| Crystal | Space group | System | Theory | Calculated widest gap near the Fermi level [eV] | Calculated gap between filled and empty levels [eV] | experimental value |
|---|---|---|---|---|---|---|
| InAl<sub>2</sub>GaO<sub>6</sub> | R3, no. 146 | - | HSE06 | 4.901 | 4.901 | - |
| Ga<sub>4</sub>AlN<sub>5</sub> | I-4, no. 82 | Se incorporated on the N sublattice (SeN) (next to 4 Ga), 1 out of 15 | PBE+D3(BJ) | 1.930 | 0.000 | Al0.2Ga0.8N (alloy, P63mc): optical gap = 3.88 eV (film, 298 K, n-type, on sapphire, transmission cut-off near 320 nm, optical transmission) |